zincblende magnesium selenide / HSE06 / atomic volume: 26 Å³ per atom
CuSc2Se [Cmcm] / r2SCAN+rVV10 / atomic volume: 19 Å³ per atom